Calculated properties

Calculations on pentanickel tetraphosphide (#186) with optB88-vdW//rev-vdW-DF2 (remark: not checked against measurements) yield a harmonic free energy of formation at 200 °C (from solid Ni and black phosphorus) of -0.439 eV/atom, a harmonic free energy of formation at 300 °C (from solid Ni and black phosphorus) of -0.438 eV/atom and a harmonic free energy of formation at 400 °C (from solid Ni and black phosphorus) of -0.437 eV/atom.
With RPBE//rev-vdW-DF2, we obtain for ScF3 (R-3c) (remark: not checked against measurements; has imaginary modes) a harmonic free energy of formation at 200 °C (from solid Sc and F2 gas at 1 bar) of -3.565 eV/atom, a harmonic free energy of formation at 300 °C (from solid Sc and F2 gas at 1 bar) of -3.506 eV/atom and a harmonic free energy of formation at 400 °C (from solid Sc and F2 gas at 1 bar) of -3.449 eV/atom.
Calculations on rock-salt ScP (Fm-3m) with optB88-vdW//rev-vdW-DF2 (remark: not checked against measurements) yield a harmonic free energy of formation at 200 °C (from solid Sc and black phosphorus) of -1.589 eV/atom, a harmonic free energy of formation at 300 °C (from solid Sc and black phosphorus) of -1.584 eV/atom and a harmonic free energy of formation at 400 °C (from solid Sc and black phosphorus) of -1.579 eV/atom.
Calculations on β-PtI2 (P21/c) with optB88-vdW//rev-vdW-DF2 (remark: not checked against measurements) yield a harmonic free energy of formation at 200 °C (from solid Pt and I2 gas at 1 bar) of -0.170 eV/atom, a harmonic free energy of formation at 300 °C (from solid Pt and I2 gas at 1 bar) of -0.117 eV/atom and a harmonic free energy of formation at 400 °C (from solid Pt and I2 gas at 1 bar) of -0.065 eV/atom.
Calculations on Pd2Al (#62) with r²SCAN+rVV10//rev-vdW-DF2 (remark: not checked against measurements; counts from a falsely ferromagnetic state of an element) yield a harmonic free energy of formation at 200 °C of -0.820 eV/atom, a harmonic free energy of formation at 300 °C of -0.820 eV/atom and a harmonic free energy of formation at 400 °C of -0.819 eV/atom.
With rev-vdW-DF2, we obtain for Co3Si (#194) (remark: not checked against measurements) a harmonic free energy of formation at 200 °C of -0.262 eV/atom, a harmonic free energy of formation at 300 °C of -0.261 eV/atom and a harmonic free energy of formation at 400 °C of -0.261 eV/atom.
Calculations on rock salt tantalum monocarbide (#225) with RPBE//rev-vdW-DF2 (remark: not checked against measurements) yield a harmonic free energy of formation at 200 °C of -0.588 eV/atom, a harmonic free energy of formation at 300 °C of -0.587 eV/atom and a harmonic free energy of formation at 400 °C of -0.586 eV/atom.
Calculations on tantalum(V) fluoride (#12) with rev-vdW-DF2 (remark: not checked against measurements; has imaginary modes) yield a harmonic free energy of formation at 200 °C (from solid Ta and F2 gas at 1 bar) of -2.968 eV/atom, a harmonic free energy of formation at 300 °C (from solid Ta and F2 gas at 1 bar) of -2.905 eV/atom and a harmonic free energy of formation at 400 °C (from solid Ta and F2 gas at 1 bar) of -2.842 eV/atom.
Calculations on Nb3Si2 (#127) with r²SCAN+rVV10//rev-vdW-DF2 (remark: not checked against measurements) yield a harmonic free energy of formation at 200 °C of -0.697 eV/atom, a harmonic free energy of formation at 300 °C of -0.692 eV/atom and a harmonic free energy of formation at 400 °C of -0.687 eV/atom.
With optB88-vdW//rev-vdW-DF2, we obtain for vanadium(V) fluoride (#62) (remark: not checked against measurements; has imaginary modes) a harmonic free energy of formation at 200 °C (from solid V and F2 gas at 1 bar) of -2.518 eV/atom, a harmonic free energy of formation at 300 °C (from solid V and F2 gas at 1 bar) of -2.454 eV/atom and a harmonic free energy of formation at 400 °C (from solid V and F2 gas at 1 bar) of -2.391 eV/atom.
Calculations on NbZn16 (Cmcm) with rev-vdW-DF2 (remark: not checked against measurements) yield a harmonic free energy of formation at 200 °C of -0.025 eV/atom, a harmonic free energy of formation at 300 °C of -0.022 eV/atom and a harmonic free energy of formation at 400 °C of -0.020 eV/atom.
Calculations on ZrP2 (Pnma) with optB88-vdW//rev-vdW-DF2 (remark: not checked against measurements) yield a harmonic free energy of formation at 200 °C (from solid Zr and black phosphorus) of -0.998 eV/atom, a harmonic free energy of formation at 300 °C (from solid Zr and black phosphorus) of -0.993 eV/atom and a harmonic free energy of formation at 400 °C (from solid Zr and black phosphorus) of -0.988 eV/atom.
Calculations on WOCl3 (P42/mnm) with optB88-vdW//rev-vdW-DF2 (remark: not checked against measurements; has imaginary modes) yield a harmonic free energy of formation at 200 °C (from solid W and O2 gas at 1 bar and Cl2 gas at 1 bar) of -1.165 eV/atom, a harmonic free energy of formation at 300 °C (from solid W and O2 gas at 1 bar and Cl2 gas at 1 bar) of -1.100 eV/atom and a harmonic free energy of formation at 400 °C (from solid W and O2 gas at 1 bar and Cl2 gas at 1 bar) of -1.037 eV/atom.
With optB88-vdW//rev-vdW-DF2, we obtain for Hf2P (Pnnm) (remark: not checked against measurements) a harmonic free energy of formation at 200 °C (from solid Hf and black phosphorus) of -0.971 eV/atom, a harmonic free energy of formation at 300 °C (from solid Hf and black phosphorus) of -0.966 eV/atom and a harmonic free energy of formation at 400 °C (from solid Hf and black phosphorus) of -0.961 eV/atom.
Calculations on FeB-type hafnium monosilicide with r²SCAN+rVV10//rev-vdW-DF2 (remark: not checked against measurements) yield a harmonic free energy of formation at 200 °C of -0.862 eV/atom, a harmonic free energy of formation at 300 °C of -0.858 eV/atom and a harmonic free energy of formation at 400 °C of -0.854 eV/atom.
With r²SCAN+rVV10//rev-vdW-DF2, we obtain for rhombohedral B13C2 (remark: not checked against measurements) a harmonic free energy of formation at 200 °C of -0.103 eV/atom, a harmonic free energy of formation at 300 °C of -0.104 eV/atom and a harmonic free energy of formation at 400 °C of -0.105 eV/atom.
With rev-vdW-DF2, we obtain for orthorhombic tungsten(VI) fluoride (remark: not checked against measurements; has imaginary modes) a harmonic free energy of formation at 200 °C (from solid W and F2 gas at 1 bar) of -2.449 eV/atom, a harmonic free energy of formation at 300 °C (from solid W and F2 gas at 1 bar) of -2.387 eV/atom and a harmonic free energy of formation at 400 °C (from solid W and F2 gas at 1 bar) of -2.327 eV/atom.
Calculations on zinc tetraphosphide (#92) with RPBE//rev-vdW-DF2 (remark: not checked against measurements) yield a harmonic free energy of formation at 200 °C (from solid Zn and black phosphorus) of -0.127 eV/atom, a harmonic free energy of formation at 300 °C (from solid Zn and black phosphorus) of -0.127 eV/atom and a harmonic free energy of formation at 400 °C (from solid Zn and black phosphorus) of -0.128 eV/atom.
With r²SCAN+rVV10//rev-vdW-DF2, we obtain for ScZn12 (#139) (remark: not checked against measurements; counts from a magnetic state of an element, which rev-vdW-DF2 finds nonmagnetic) a harmonic free energy of formation at 200 °C of -0.159 eV/atom, a harmonic free energy of formation at 300 °C of -0.157 eV/atom and a harmonic free energy of formation at 400 °C of -0.155 eV/atom.
Calculations on Ta6Zn7 (#166) with RPBE//rev-vdW-DF2 (remark: not checked against measurements) yield a harmonic free energy of formation at 200 °C of -0.036 eV/atom, a harmonic free energy of formation at 300 °C of -0.028 eV/atom and a harmonic free energy of formation at 400 °C of -0.020 eV/atom.
Calculations on Pd9Si2 (#62) with rev-vdW-DF2 (remark: not checked against measurements; counts from a falsely ferromagnetic state of an element) yield a harmonic free energy of formation at 200 °C of -0.445 eV/atom, a harmonic free energy of formation at 300 °C of -0.448 eV/atom and a harmonic free energy of formation at 400 °C of -0.450 eV/atom.
With r²SCAN+rVV10//rev-vdW-DF2, we obtain for Ta2Si (I4/mcm) (remark: not checked against measurements) a harmonic free energy of formation at 200 °C of -0.598 eV/atom, a harmonic free energy of formation at 300 °C of -0.594 eV/atom and a harmonic free energy of formation at 400 °C of -0.589 eV/atom.
Calculations on Ti2P (#189) with optB88-vdW//rev-vdW-DF2 (remark: not checked against measurements) yield a harmonic free energy of formation at 200 °C (from solid Ti and black phosphorus) of -1.047 eV/atom, a harmonic free energy of formation at 300 °C (from solid Ti and black phosphorus) of -1.042 eV/atom and a harmonic free energy of formation at 400 °C (from solid Ti and black phosphorus) of -1.037 eV/atom.
Calculations on Zr3Al2 (P42/mnm) with r²SCAN+rVV10//rev-vdW-DF2 (remark: not checked against measurements) yield a harmonic free energy of formation at 200 °C of -0.437 eV/atom, a harmonic free energy of formation at 300 °C of -0.434 eV/atom and a harmonic free energy of formation at 400 °C of -0.431 eV/atom.
Calculations on Sc4C3 (#220) with r²SCAN+rVV10//rev-vdW-DF2 (remark: not checked against measurements; counts from a magnetic state of an element, which rev-vdW-DF2 finds nonmagnetic) yield a harmonic free energy of formation at 200 °C of -0.691 eV/atom, a harmonic free energy of formation at 300 °C of -0.689 eV/atom and a harmonic free energy of formation at 400 °C of -0.688 eV/atom.
Calculations on Ti3Si (P42/n) with r²SCAN+rVV10//rev-vdW-DF2 (remark: not checked against measurements) yield a harmonic free energy of formation at 200 °C of -0.541 eV/atom, a harmonic free energy of formation at 300 °C of -0.539 eV/atom and a harmonic free energy of formation at 400 °C of -0.537 eV/atom.
Calculations on orthorhombic molybdenum(VI) fluoride with rev-vdW-DF2 (remark: not checked against measurements; has imaginary modes) yield a harmonic free energy of formation at 200 °C (from solid Mo and F2 gas at 1 bar) of -2.261 eV/atom, a harmonic free energy of formation at 300 °C (from solid Mo and F2 gas at 1 bar) of -2.199 eV/atom and a harmonic free energy of formation at 400 °C (from solid Mo and F2 gas at 1 bar) of -2.139 eV/atom.
With r²SCAN+rVV10//rev-vdW-DF2, we obtain for vanadium dichloride (#12) (remark: not checked against measurements; open d shells are described poorly without a U) a harmonic free energy of formation at 200 °C (from solid V and Cl2 gas at 1 bar) of -1.497 eV/atom, a harmonic free energy of formation at 300 °C (from solid V and Cl2 gas at 1 bar) of -1.443 eV/atom and a harmonic free energy of formation at 400 °C (from solid V and Cl2 gas at 1 bar) of -1.388 eV/atom.
With RPBE//rev-vdW-DF2, we obtain for Nb3B4 (#71) (remark: not checked against measurements) a harmonic free energy of formation at 200 °C of -0.777 eV/atom, a harmonic free energy of formation at 300 °C of -0.773 eV/atom and a harmonic free energy of formation at 400 °C of -0.769 eV/atom.
With optB88-vdW//rev-vdW-DF2, we obtain for trinickel boride (#62) (remark: not checked against measurements) a harmonic free energy of formation at 200 °C of -0.250 eV/atom, a harmonic free energy of formation at 300 °C of -0.252 eV/atom and a harmonic free energy of formation at 400 °C of -0.254 eV/atom.
With rev-vdW-DF2, we obtain for tetranickel nitride (#221) (remark: not checked against measurements) a harmonic free energy of formation at 200 °C (from solid Ni and N2 gas at 1 bar) of 0.103 eV/atom, a harmonic free energy of formation at 300 °C (from solid Ni and N2 gas at 1 bar) of 0.113 eV/atom and a harmonic free energy of formation at 400 °C (from solid Ni and N2 gas at 1 bar) of 0.122 eV/atom.
Calculations on Nb4C3 (#221) with r²SCAN+rVV10//rev-vdW-DF2 (remark: not checked against measurements; has imaginary modes) yield a harmonic free energy of formation at 200 °C of -0.541 eV/atom, a harmonic free energy of formation at 300 °C of -0.542 eV/atom and a harmonic free energy of formation at 400 °C of -0.542 eV/atom.